According to r²SCAN, NbIn₅Al (P4/mmm) has an E_form of 0.23 eV atom⁻¹. At the r²SCAN level, LiMnC (Pbcm) shows an E_form of -0.03 eV atom⁻¹. At the r²SCAN+rVV10 level, Mn₂Sc₂Se₅ (R3m) shows an E_form of -1.49 eV atom⁻¹. At the r²SCAN level, ZrSnO₄ (Cmmm) shows an E_form of -2.76 eV atom⁻¹.